First-principles data

MnMgS2 (space group No. 160) was studied in DFT-LDA (remark: not the ground state), where its volume equals 21.4 Å^3/atom. wurtzite AlP (space group P63mc) (+3% uniaxial strain along [11-20]) was studied in GGA-PBEsol, where its volume equals 20.7 Å^3/atom.